DFT results

formula  space group  system  functional  remark  result
bismuth platinum oxide (Bi2Pt2O7)  Fd-3m  Zr_Bi  HSE06  further charges may be stable  trap level Et − Ev (+1/0) 1.70 eV; trap depth Ec − Et (+1/0) 0.39 eV
alpha-Al2O3  -  H_i–V_O center  r2SCAN  -  trap level Et − Ev (−1/−3) 7.07 eV
GeSb2Te4  R3m  Sn on Sb's site, site 3a at 0 0 0.57  DD-RSH-CAM  -  trap level Et − Ev (0/−1) 0.00 eV; trap depth Ec − Et (0/−1) 0.34 eV
wurtzite BP  -  Ge_B  HSE06  -  trap level Et − Ev (+1/0) 1.65 eV; trap depth Ec − Et (+1/0) 0.06 eV
monoclinic ZrO2  -  N_O–C_O center  r2SCAN  C_O–N_O(+7) may not be converged; a level of C_O–N_O may be missing  trap level Et − Ev (+7/+5) -0.41 eV
kesterite Ag2ZnGeS4  I-4  Al_Zn  HSE06  further charges may be stable  trap level Et − Ev (+1/0) 2.13 eV; trap depth Ec − Et (+1/0) 0.03 eV
Ca4Si2O7F2  P21/c  V_F, on the 4e position, fractional coordinates 0.43, 0.51, 0.6  DD-RSH-CAM  further charges may be stable  trap level Et − Ev (+1/0) 6.44 eV; trap depth Ec − Et (+1/0) 2.48 eV; trap level Et − Ev (0/−1) 7.68 eV; trap depth Ec − Et (0/−1) 1.24 eV
Sr3Ge2B6O16  P-1  V_O, 2i Wyckoff site with reduced coordinates (0.33, 0.93, 0.2)  HSE06  further charges may be stable  trap level Et − Ev (+2/0) 3.83 eV; trap depth Ec − Et (+2/0) 2.78 eV
SrZn2(AsO4)2  P21/c  Li_Sr  DD-RSH-CAM  -  trap level Et − Ev (+1/0) 2.54 eV; trap depth Ec − Et (+1/0) 5.16 eV; trap level Et − Ev (0/−1) 2.70 eV; trap depth Ec − Et (0/−1) 5.00 eV
galena (PbS)  Fm-3m  Tl_Pb  r²SCAN+rVV10 with HSE06 band edges  -  trap level Et − Ev (0/−1) 0.00 eV; trap depth Ec − Et (0/−1) 0.80 eV
calcium palladium oxide (Ca2PdO4)  Pbam  Pd_Ca  HSE06  further charges may be stable  trap level Et − Ev (+1/0) 1.31 eV; trap depth Ec − Et (+1/0) 1.13 eV
CaCN2  R-3m  N_i  HSE06  -  trap level Et − Ev (−2/−3) 4.06 eV; trap depth Ec − Et (−2/−3) 0.76 eV